First-principles data

At the DFT-r2SCAN level, an O atom (bonded to 1 In and 2 Ga; 3.30 Å from the defect) at interstitial H (charge +1; as a hydroxyl; nearest metals Zn at 2.4 Å, Zn at 2.4 Å, Zn at 2.4 Å, Ga at 2.4 Å and In at 2.7 Å) in reduced-density amorphous InGaZnO4 (ρ = 5.53 g cm⁻³) (remark: not checked against measurements; a learned potential made the glass; without the cell's charged background, about 0.2 eV higher per unit of positive charge; with the core hole its sign may differ) shows an initial-state oxygen 1s core-electron binding energy minus its mean value in the film without defects of 0.10 eV and an initial-state O 1s core-level shift (CLS) from the same atom's binding energy in the pristine structure of 0.03 eV.